First-principles data

[r2SCAN meta-GGA] tetragonal Nb₃Ga₂ in P4/mbm, no. 127, (211)-oriented surface, outermost layer half a layer of Nb, subsurface Nb and 2 Ga: scalar surface stress ½ Tr f (positive if tensile) = 2.3 N/m
[r2SCAN meta-GGA] perovskite-type LuRh₃B, (111)-oriented surface, outermost layer half a layer of B, subsurface LuRh₃: scalar surface stress ½ Tr f (positive if tensile) = 1.9 N/m
[r2SCAN meta-GGA] monoclinic Ta₅Se₈ in C2/m, no. 12, (20-1)-oriented surface, outermost layer half a layer of Ta, subsurface Se: scalar surface stress ½ Tr f (positive if tensile) = -0.6 N/m
[r2SCAN meta-GGA] orthorhombic ScCoSi₂ in Cmcm, no. 63, (021)-oriented surface, outermost layer Sc, subsurface Si: scalar surface stress ½ Tr f (positive if tensile) = 3.0 N/m
[r2SCAN meta-GGA] Ni4Ge3Si in P21/m, (100) surface, ending in half a plane of Ni over Ni: scalar surface stress ½ Tr f (positive if tensile) = 2.3 N/m
[r2SCAN meta-GGA] D023 ZrAl3 in I4/mmm, (101) surface, ending in half a plane of Al over Al, Al and Zr: scalar surface stress ½ Tr f (positive if tensile) = 1.7 N/m
[r2SCAN meta-GGA] trigonal K₂Hg₇ in P-3m1, no. 164, (10-11)-oriented surface, outermost layer half a layer of K, subsurface Hg: scalar surface stress ½ Tr f (positive if tensile) = 0.2 N/m
[r2SCAN meta-GGA] Ca10Pt7Si3 in P63/mcm, (0001) surface, ending in half a plane of Ca over 3 Pt: scalar surface stress ½ Tr f (positive if tensile) = 0.8 N/m
[r²SCAN+rVV10] tetragonal Ba₃GeO in I4/mcm, no. 140, (100)-oriented surface, outermost layer Ba, subsurface BaGeO (remark: The ionisation energy lies outside the usual range, so it may be wrong): scalar surface stress ½ Tr f (positive if tensile) = 0.7 N/m
[r2SCAN meta-GGA] orthorhombic Ti₃Sn, (110)-oriented surface, outermost layer Ti, subsurface Sn: scalar surface stress ½ Tr f (positive if tensile) = 1.3 N/m
[r²SCAN+rVV10] chalcopyrite In₀.₅Ga₀.₅Sb, (001)-oriented surface, outermost layer half a layer of Sb, subsurface InGa: scalar surface stress ½ Tr f (positive if tensile) = 0.7 N/m
[r2SCAN meta-GGA] monoclinic VB₃ in C2/m, no. 12, (010)-oriented surface, outermost layer VB₃, subsurface VB₃: scalar surface stress ½ Tr f (positive if tensile) = 0.7 N/m
[r2SCAN meta-GGA] orthorhombic Co₄Ir₅ in Immm, no. 71, (010)-oriented surface, outermost layer Co₂Ir, subsurface 3 Ir: scalar surface stress ½ Tr f (positive if tensile) = 1.1 N/m
[r2SCAN meta-GGA] B2 rhodium aluminide, (100)-oriented surface, outermost layer half a layer of Al, subsurface Rh: scalar surface stress ½ Tr f (positive if tensile) = 2.9 N/m
[r2SCAN meta-GGA] Ca2PdGe3 in P6/mmm, (10-10) surface, ending in half a plane of Ca over 2 Ge: scalar surface stress ½ Tr f (positive if tensile) = 0.7 N/m
[r2SCAN meta-GGA] orthorhombic FeAl₂ in Fddd, no. 70, (010)-oriented surface, outermost layer Al, subsurface Fe: scalar surface stress ½ Tr f (positive if tensile) = -0.5 N/m
[r2SCAN meta-GGA] monoclinic FeCr₂Te₄ in C2/m, no. 12, (20-1)-oriented surface, outermost layer Te, subsurface Cr: scalar surface stress ½ Tr f (positive if tensile) = 0.7 N/m
[r2SCAN meta-GGA] cubic Ni₂NbSn in Fm-3m, no. 225, (100)-oriented surface, outermost layer half a layer of NbSn, subsurface 2 Ni: scalar surface stress ½ Tr f (positive if tensile) = 1.7 N/m
[r²SCAN+rVV10] In4Te3Se in P2/c, (010) surface, ending in In2TeSe over In2Te2: scalar surface stress ½ Tr f (positive if tensile) = 0.7 N/m
[r2SCAN meta-GGA] stannite-type copper zinc tin sulfide, (001)-oriented surface, outermost layer half a layer of Cu, subsurface 2 S: scalar surface stress ½ Tr f (positive if tensile) = -0.1 N/m
[r2SCAN meta-GGA] YRhSi in Pnma, (101) surface, ending in Y2Si over Rh: scalar surface stress ½ Tr f (positive if tensile) = 1.4 N/m
[r2SCAN meta-GGA] orthorhombic Y₃WB₇ in Cmcm, no. 63, (100)-oriented surface, outermost layer Y₃WB₇, subsurface Y₃WB₇: scalar surface stress ½ Tr f (positive if tensile) = 2.5 N/m
[r2SCAN meta-GGA] tetragonal MnCo₄Ge₆ in I-42m, no. 121, (101)-oriented surface, outermost layer half a layer of Ge, subsurface Ge and Co: scalar surface stress ½ Tr f (positive if tensile) = -0.3 N/m
[r2SCAN meta-GGA] tetragonal LaCu₂Ge₂ in I4/mmm, no. 139, (103)-oriented surface, outermost layer Cu, subsurface Ge: scalar surface stress ½ Tr f (positive if tensile) = 0.4 N/m